TaNb2WC2 (P3m1), P3m1 order with 40% unlike pairs
functional: MS2
density of electronic states g(E) within roughly 0.4 eV on either side of the Fermi level: 0.346 states/eV per atom

Ni6AuCu2Sn3 (P-3m1), +2% biaxial strain in the (0001) plane, other dimensions held
functional: DFT (PBEsol)
density of electronic states g(E) within roughly 0.4 eV on either side of the Fermi level: 0.567 states/eV per atom
total energy per atom referenced to zero strain: 12.62 meV per atom
mean in-plane normal stress in the tension-positive convention: 7.244 GPa